Within HSE06, FrRbMnF6 (110) [F-43m, cubic] (6.3 Å slab) is found to have a mean nearest-neighbour distance of 2.060 angstrom, a distance between the top and bottom atomic planes of the slab of 5.171 angstrom and a shortest interatomic distance d_min of 1.792 angstrom. A (100) film of Pd2Au6Al (about 14 Å thick (on the ordered crystal's own axes), with Ag for the outermost Au) was studied in PBEsol, where its mean nearest-neighbour distance equals 2.670 angstrom, its thickness between the outermost atoms equals 12.85 angstrom and its separation between a replacement atom and the closest atom in the rest of the thin film equals 2.777 angstrom. Within r2SCAN, LuZn2 (110) [Imma, orthorhombic] (5.5 Å slab) is found to have a mean nearest-neighbour distance of 2.614 angstrom, a distance between the top and bottom atomic planes of the slab of 4.769 angstrom and a shortest interatomic distance d_min of 2.488 angstrom. Within PBEsol, FePd5 (010) [Cmmm, orthorhombic] (11.4 Å slab) is found to have a mean nearest-neighbour distance of 2.652 angstrom, a distance between the top and bottom atomic planes of the slab of 9.393 angstrom and a shortest interatomic distance d_min of 2.623 angstrom. RuWO5 (100) [Pmma, orthorhombic] (3.8 Å slab) was studied in r2SCAN, where its mean nearest-neighbour distance equals 1.834 angstrom, its distance between the top and bottom atomic planes of the slab equals 2.461 angstrom and its shortest interatomic distance d_min equals 1.746 angstrom. Within HSE06, the (100) surface of SrSeO3 [Pnma] (18.7 Å film) is found to have a mean nearest-neighbour distance of 1.877 angstrom, a distance between the top and bottom atomic planes of the slab of 17.17 angstrom and a shortest interatomic distance d_min of 1.671 angstrom. RuPdP (110) [F-43m, cubic] (9.8 Å slab) was studied in r2SCAN, where its mean nearest-neighbour distance equals 2.368 angstrom, its distance between the top and bottom atomic planes of the slab equals 7.927 angstrom and its shortest interatomic distance d_min equals 2.309 angstrom. Ca6PdAu5 (010) [Cmmm, orthorhombic] (15.1 Å slab) was studied in r2SCAN, where its mean nearest-neighbour distance equals 3.019 angstrom, its distance between the top and bottom atomic planes of the slab equals 12.75 angstrom and its shortest interatomic distance d_min equals 2.948 angstrom. ScHfNi (001) [Pnma, orthorhombic] (3.8 Å slab) was studied in r2SCAN, where its mean nearest-neighbour distance equals 2.428 angstrom, its distance between the top and bottom atomic planes of the slab equals 2.400 angstrom and its shortest interatomic distance d_min equals 2.410 angstrom. IrCo2Ag (11-20) [R-3m, rhombohedral] (4.0 Å slab) was studied in PBEsol, where its mean nearest-neighbour distance equals 2.418 angstrom, its distance between the top and bottom atomic planes of the slab equals 2.923 angstrom and its shortest interatomic distance d_min equals 2.158 angstrom. Within r2SCAN, CaNi2Ga2 (100) [I4/mmm, tetragonal] (4.1 Å slab) is found to have a mean nearest-neighbour distance of 2.480 angstrom, a distance between the top and bottom atomic planes of the slab of 2.756 angstrom and a shortest interatomic distance d_min of 2.358 angstrom. Y3Au2Ge4 (010) [C2/m, monoclinic] (6.6 Å slab) was studied in r2SCAN, where its mean nearest-neighbour distance equals 2.661 angstrom, its distance between the top and bottom atomic planes of the slab equals 4.663 angstrom and its shortest interatomic distance d_min equals 2.421 angstrom. Within r2SCAN, WTiSiGe3 (100) [C2, monoclinic] (6.3 Å slab) is found to have a mean nearest-neighbour distance of 2.571 angstrom, a distance between the top and bottom atomic planes of the slab of 4.786 angstrom and a shortest interatomic distance d_min of 2.475 angstrom. A 2D sheet of bismuth selenide iodide [P21/m, monoclinic] (3 monolayers) was studied in HSE06+D3, where its mean nearest-neighbour distance equals 2.932 angstrom, its thickness between the outermost atoms equals 17.74 angstrom and its average layer-to-layer distance equals 6.933 angstrom. Within r2SCAN, Sc2NO (010) [C2/c, monoclinic] (12.5 Å slab) is found to have a mean nearest-neighbour distance of 2.161 angstrom, a distance between the top and bottom atomic planes of the slab of 11.11 angstrom and a shortest interatomic distance d_min of 2.036 angstrom. Sc5C (11-20) [R-3m, rhombohedral] (4.9 Å slab) was studied in r2SCAN, where its mean nearest-neighbour distance equals 2.591 angstrom, its distance between the top and bottom atomic planes of the slab equals 3.201 angstrom and its shortest interatomic distance d_min equals 2.142 angstrom. Within PBEsol, CoNiCu2 (11-20) [R-3m, rhombohedral] (6.2 Å slab) is found to have a mean nearest-neighbour distance of 2.378 angstrom, a distance between the top and bottom atomic planes of the slab of 4.907 angstrom and a shortest interatomic distance d_min of 2.272 angstrom. A (010) film of InSn5 (about 14 Å thick ({110} on the underlying tetragonal axes), with Si for the outermost Sn) was studied in PBEsol, where its mean nearest-neighbour distance equals 2.932 angstrom, its thickness between the outermost atoms equals 11.23 angstrom and its separation between a replacement atom and the closest atom in the rest of the thin film equals 2.770 angstrom. Within r2SCAN, HfTaC2 (001) [P4/nmm, tetragonal] (9.0 Å slab) is found to have a mean nearest-neighbour distance of 2.214 angstrom, a distance between the top and bottom atomic planes of the slab of 6.735 angstrom and a shortest interatomic distance d_min of 2.185 angstrom. CuIn6Sb2 (10-10) [P-62m, hexagonal] (13.6 Å slab) was studied in r2SCAN, where its mean nearest-neighbour distance equals 2.866 angstrom, its distance between the top and bottom atomic planes of the slab equals 11.64 angstrom and its shortest interatomic distance d_min equals 2.673 angstrom. A 2D sheet of 1T-TiSSe [P3m1, trigonal] (3 monolayers) was studied in r²SCAN+D3(BJ), where its mean nearest-neighbour distance equals 2.458 angstrom, its thickness between the outermost atoms equals 14.76 angstrom and its average layer-to-layer distance equals 5.915 angstrom. Within r2SCAN, NiAuIn2 (11-20) [P-3m1, trigonal] (4.2 Å slab) is found to have a mean nearest-neighbour distance of 2.562 angstrom, a distance between the top and bottom atomic planes of the slab of 2.087 angstrom and a shortest interatomic distance d_min of 2.548 angstrom. The (10-10) surface of Hf6Si2P [P-62m] (12.4 Å film) was studied in r2SCAN, where its mean nearest-neighbour distance equals 2.695 angstrom, its distance between the top and bottom atomic planes of the slab equals 10.89 angstrom and its shortest interatomic distance d_min equals 2.603 angstrom. The (0001) surface of Pt3In [P63/mmc] (9.2 Å film) was studied in r2SCAN, where its mean nearest-neighbour distance equals 2.806 angstrom, its distance between the top and bottom atomic planes of the slab equals 7.201 angstrom and its shortest interatomic distance d_min equals 2.795 angstrom. ScAgCuIn (110) [F-43m, cubic] (13.8 Å slab) was studied in r2SCAN, where its mean nearest-neighbour distance equals 2.808 angstrom, its distance between the top and bottom atomic planes of the slab equals 11.81 angstrom and its shortest interatomic distance d_min equals 2.730 angstrom. Within PBEsol, CoNi2 (001) [Immm, orthorhombic] (14.7 Å slab) is found to have a mean nearest-neighbour distance of 2.403 angstrom, a distance between the top and bottom atomic planes of the slab of 13.28 angstrom and a shortest interatomic distance d_min of 2.364 angstrom. Within r2SCAN, Zr2Ag3 (110) [I4/mmm, tetragonal] (7.1 Å slab) is found to have a mean nearest-neighbour distance of 2.854 angstrom, a distance between the top and bottom atomic planes of the slab of 4.730 angstrom and a shortest interatomic distance d_min of 2.823 angstrom. Cr5Rh (110) [P4/mmm, tetragonal] (8.0 Å slab) was studied in PBEsol (remark: doubtful), where its mean nearest-neighbour distance equals 2.393 angstrom, its distance between the top and bottom atomic planes of the slab equals 5.948 angstrom and its shortest interatomic distance d_min equals 2.334 angstrom. Within r2SCAN, HfTi2V2N5 (110) [I4/mmm, tetragonal] (4.2 Å slab) is found to have a mean nearest-neighbour distance of 2.041 angstrom, a distance between the top and bottom atomic planes of the slab of 2.470 angstrom and a shortest interatomic distance d_min of 2.025 angstrom. The (010) surface of CdZn4Se4Te [Imm2] (6.2 Å film) was studied in HSE06, where its mean nearest-neighbour distance equals 2.476 angstrom, its distance between the top and bottom atomic planes of the slab equals 4.758 angstrom and its shortest interatomic distance d_min equals 2.416 angstrom. Within r2SCAN, the (010) surface of Cu2HgGeSSe3 [Cm] (12.1 Å film) is found to have a mean nearest-neighbour distance of 2.326 angstrom, a distance between the top and bottom atomic planes of the slab of 12.32 angstrom and a shortest interatomic distance d_min of 2.119 angstrom. Within PBEsol, Co2NiCu2 (110) [I4mm, tetragonal] (5.2 Å slab) is found to have a mean nearest-neighbour distance of 2.404 angstrom, a distance between the top and bottom atomic planes of the slab of 3.499 angstrom and a shortest interatomic distance d_min of 2.358 angstrom.